Calculations on Hf2VS2Se4 [Cm] with DFT (LDA) yield an electronic density of states near the Fermi level (within about 0.2 eV) of 0.501 states/eV per atom, a degree of spin polarisation around EF of 79.97 % and a maximum site-projected spin moment of 1.149 μ_B.
Calculations on Pt3Se4 [R-3m] (P = 1 GPa) with LAK yield an electronic density of states near the Fermi level (within about 0.2 eV) of 0.299 states/eV per atom.